Computed values

Within r2SCAN+rVV10, a tetragonal GeMo2O6(111) slab [P42/mnm] is found to have a surface energy γ of 1.73 J/m².

Within DFT-r2SCAN, a cubic Ir2Si(110) slab [Fm-3m] is found to have a surface energy γ of 2.22 J/m².

a monoclinic Mg2HgZnSb4(111) slab [P21] was studied in DFT-r2SCAN, where its surface energy γ equals 0.41 J/m².

a beta-MnSe(100) slab was studied in DFT-r2SCAN, where its surface energy γ equals 0.69 J/m².

Within DFT-r2SCAN, a tetragonal ZnAl2SnSb4(102) slab [I-42m] is found to have a surface energy γ of 0.61 J/m².

The (11-1) surface of Rb4Te3S3 [P1] was studied in r2SCAN+rVV10, where its surface energy γ equals 0.30 J/m².

a rhombohedral TlBa6Zr6TaO21(12-32) slab [R-3] was studied in DFT-r2SCAN, where its surface energy γ equals 1.35 J/m².

a rhombohedral Tl2CaTe2(0001) slab [R-3m] was studied in DFT-r2SCAN, where its surface energy γ equals 0.09 J/m².

Within DFT-r2SCAN, a tetragonal Sc2MgIr2Sb2(001) slab [P-4m2] (remark: may be polar) is found to have a surface energy γ of 1.10 J/m².

Within DFT-r2SCAN, the (001) surface of ScSbO3 [Pnma] is found to have a surface energy γ of 0.24 J/m².

Within DFT-PBEsol, a tetragonal PdHgAs(102) slab [I4/mmm] is found to have a surface energy γ of 0.69 J/m².

Within DFT-r2SCAN, a cubic NbNi(311) slab [Fd-3m] (ISPIN = 1) is found to have a surface energy γ of 2.54 J/m².

Within DFT-r2SCAN, an orthorhombic MgAl3GeN5(010) slab [Pmn21] is found to have a surface energy γ of 2.00 J/m².

The (11-20) surface of P2O5 [P321] was studied in DFT-r2SCAN, where its surface energy γ equals 0.21 J/m².

a monoclinic ordered ZnI2.5Cl0.5(11-1) slab [C2] was studied in DFT-r2SCAN (remark: may be polar), where its surface energy γ equals 0.19 J/m².

an orthorhombic GdMnCu4(201) slab [Cmmm] was studied in DFT-r2SCAN, where its surface energy γ equals 1.53 J/m².

an orthorhombic BiGeTe3(110) slab [Cmc21] was studied in r2SCAN+rVV10, where its surface energy γ equals 0.43 J/m².

an orthorhombic Hf2IrAl3(001) slab [Ama2] was studied in DFT-r2SCAN, where its surface energy γ equals 2.15 J/m².

Within r2SCAN+rVV10, a triclinic Ga3OCl5(10-1) slab [P-1] is found to have a surface energy γ of 0.12 J/m².

Within DFT-r2SCAN, a trigonal Cr2B5(01-11) slab [P-3m1] is found to have a surface energy γ of 2.73 J/m².

Within r2SCAN+rVV10, an Ω-U2Mo(11-22) slab is found to have a surface energy γ of 2.61 J/m².

a rhombohedral NaBiSe2(10-11) slab [R-3m] was studied in DFT-r2SCAN, where its surface energy γ equals 0.38 J/m².

a hexagonal KNbTe2(10-12) slab [P63/mmc] was studied in DFT-r2SCAN, where its surface energy γ equals 0.36 J/m².

a 4H-GaN(11-20) slab [P63mc] was studied in DFT-r2SCAN, where its surface energy γ equals 1.99 J/m².

Within DFT-r2SCAN, an orthorhombic CaAuGa(100) slab [Pnma] is found to have a surface energy γ of 1.01 J/m².

Within DFT-r2SCAN, a tetragonal Zn2AuInTe4(103) slab [I-4] is found to have a surface energy γ of 0.33 J/m².

a monoclinic HgGaAlSiAs4(100) slab [Pc] was studied in DFT-r2SCAN, where its surface energy γ equals 0.57 J/m².

Within DFT-r2SCAN, the (012) surface of Ho2Al [Pnma] (remark: perhaps lowered by a distortion) is found to have a surface energy γ of 1.24 J/m².

Within r2SCAN+rVV10, the (0001) surface of TlScS2 [R-3m] (remark: may be polar) is found to have a surface energy γ of 0.93 J/m².

Within DFT-r2SCAN, the (001) surface of MgCuAs [I-4c2] is found to have a surface energy γ of 0.73 J/m².

Within r2SCAN+rVV10, a cubic TeSe2O6(111) slab [Pa-3] is found to have a surface energy γ of 0.08 J/m².

Within r2SCAN+rVV10, a monoclinic Ca2HfSnN4(31-1) slab [C2/m] is found to have a surface energy γ of 1.24 J/m².